Calculated properties

[r²SCAN+D3(BJ)] C6H4N2O (P21/c): harmonic average of the effective mass of holes over crystal directions = 4.237 mₑ